First-principles data

r2SCAN+D3(BJ)-ATM gives monoclinic Ag4Ge2S4TeSe (Cm) an average electron effective mass of 0.14 m₀.
DFT (PBEsol) predicts that cubic ordered Cd0.25Zn0.75O (P-43m) (remark: doubtful: the gap is so narrow that the bands may be inverted) has an average electron effective mass of 0.06 m₀.
TPSS gives cubic ordered Na2Se0.25S0.75 (Pm-3m) an average electron effective mass of 0.29 m₀.
HSE06 hybrid DFT gives tetragonal CsAgH2I4 (I422) an average electron effective mass of 0.30 m₀.
HISS+SOC predicts that monoclinic K2GaBiO4 (P2/m) has an average electron effective mass of 0.63 m₀.
MN15-L predicts that tetragonal Ta2AsPO10 (P-4m2) has an average electron effective mass of 0.85 m₀.
r2SCAN meta-GGA gives rhombohedral KHI2 (R-3m) an average electron effective mass of 0.57 m₀.
DFT (PBEsol) gives trigonal InCdBiCl6 (P312) (remark: doubtful) an average electron effective mass of 0.99 m₀.
HSE06 hybrid DFT predicts that trigonal SrZrP2O8 (P-3) has an average electron effective mass of 0.80 m₀.
HSE06 hybrid DFT predicts that tetragonal NaCuMgSnSe4 (I-4) has an average electron effective mass of 0.18 m₀.
r2SCAN+rVV10 gives CaBi2S4 (R-3m) an average electron effective mass of 0.31 m₀.
r2SCAN meta-GGA predicts that orthorhombic Ba5OSe4 (Immm) has an average electron effective mass of 0.57 m₀.
r2SCAN meta-GGA predicts that monoclinic ordered Rb0.2Cs0.8F (C2/m) has an average electron effective mass of 0.43 m₀.
DFT-LDA gives RbKNa4H6 (C2/m) an average electron effective mass of 0.55 m₀.
optB88-vdW gives monoclinic SrZrSi2O7 (C2) an average electron effective mass of 2.50 m₀.
DFT-LDA predicts that orthorhombic CdZn3SeTe3 (Amm2) has an average electron effective mass of 0.08 m₀.
HSE06 hybrid DFT predicts that tetragonal ordered Mg0.8Cd0.2S (I-4m2) has an average electron effective mass of 0.27 m₀.
r2SCAN meta-GGA gives rhombohedral LuSc3O6 (R-3) an average electron effective mass of 1.37 m₀.
r2SCAN meta-GGA predicts that rhombohedral AuAgBr6 (R-3) (remark: doubtful: the gap is so narrow that the bands may be inverted) has an average electron effective mass of 0.44 m₀.
WC gives Li2SrSe2 (P-3m1) (remark: doubtful) an average electron effective mass of 0.63 m₀.
SG4 gives hexagonal Ca3SeC3 (P-6m2) an average electron effective mass of 1.12 m₀.
r2SCAN+SOC gives trigonal Li2BaCaP2 (P-3m1) an average electron effective mass of 0.49 m₀.
WC predicts that tetragonal RbKCa2Sb2 (P4mm) (remark: doubtful) has an average electron effective mass of 0.24 m₀.
DFT (PBEsol) gives tetragonal Be2CdHgS4 (I-4) an average electron effective mass of 0.24 m₀.
r2SCAN meta-GGA gives monoclinic BaSrHf3Se8 (Cm) (remark: doubtful) an average electron effective mass of 0.61 m₀.
vdW-DF predicts that rhombohedral CsNaS (R-3m) has an average electron effective mass of 0.32 m₀.
vdW-DF2 gives rhombohedral MgCd4SSe4 (R3m) an average electron effective mass of 0.06 m₀.
r2SCAN meta-GGA predicts that monoclinic BaCd3Sn2O8 (Pm) has an average electron effective mass of 0.24 m₀.
r2SCAN meta-GGA predicts that trigonal Ga2Al4P3As3 (P3m1) has an average electron effective mass of 0.30 m₀.
r2SCAN+D3(BJ) predicts that monoclinic AsSeCl (C2/m) has an average electron effective mass of 0.56 m₀.
r2SCAN+D3(BJ) predicts that Lu2Si2Se7 (C2/m) has an average electron effective mass of 0.31 m₀.
vdW-DF-cx gives orthorhombic CaMgY4O8 (Amm2) an average electron effective mass of 0.89 m₀.